Simulation summary

Formula	Case	Method	Remark	Quadrupole coupling C_Q of ⁷¹Ga [MHz]	Field-gradient asymmetry η
amorphous InGaZnO4 (cooled at 3 K/ps)	Ga atom (bonded to 5 O at 1.87 to 2.13 Å) (the higher in coupling of 2 such), defect-free, quenched sample 3	DFT-r2SCAN	such values missed their lab check; a learned potential made the glass	-15.0	0.28